When a Te substitutional on S in AuLaS2 in #58 (1/16 substitution) is calculated with PET-MAD-S 1.6 (machine-learned potential), the substitution energy E_sub is 1.13 eV.
We ran r2SCAN+rVV10 on an Ag substitutional on Ni (next to 6 Co, 4 Cr and 2 Ni) in Ni3Co3Cr2 in #47 (1/12 substitution) (remark: doubtful: it includes the strain energy of another functional's geometry) and found that its substitution energy E_sub is 1.53 eV.
When a Co substitutional on Mn in Al3MnLa in #166 (1/7 substitution) is calculated with GGA-PBEsol, the substitution energy E_sub is -0.71 eV.
When Cd substituting for Zn in Zn4SnGeO8 in I-4m2 (1 in 8) is calculated with AM05 (remark: doubtful: it includes the strain energy of another functional's geometry), the substitution energy E_sub is 1.02 eV.
When an Au substitutional on Hg in ZnHgMgS3 in #5 (1/5 substitution) is calculated with HSE (remark: doubtful: it includes the strain energy of another functional's geometry), the substitution energy E_sub is 1.57 eV.
We ran HSE on a Pt substitutional on Ag in InAgSe2 in #166 (1/7 substitution) (remark: doubtful: it includes the strain energy of another functional's geometry) and found that its substitution energy E_sub is 0.99 eV.
We ran rev-vdW-DF2 on an Y substitutional on Sc (5-fold site) in AlRu2Sc8 in #8 (1/24 substitution) (remark: doubtful: it includes the strain energy of another functional's geometry) and found that its substitution energy E_sub is 0.12 eV.
We ran HSE on a Zn substitutional on Ga in GaAuPd2Sc4 in #166 (1/4 substitution) (remark: doubtful: it includes the strain energy of another functional's geometry) and found that its substitution energy E_sub is 0.63 eV.
When a Ta substitutional on Sc in AgPt2Sc in #139 (1/8 substitution) is calculated with r2SCAN+SOC (remark: doubtful: it includes the strain energy of another functional's geometry), the substitution energy E_sub is 1.38 eV.
When a Cl substitutional on S (site 2 of 8) in Ga2Zn3CdAg2S8 in #1 (1/16 substitution) is calculated with GGA-PBEsol, the substitution energy E_sub is 1.20 eV.
We ran r²SCAN on a Li substitutional on Pt in Pt2B in #194 (1/16 substitution) and found that its substitution energy E_sub is -0.97 eV.
We ran r²SCAN on an Au substitutional on Co (site 3 of 3) in Al2CoRu in #99 (1/12 substitution) and found that its substitution energy E_sub is 0.21 eV.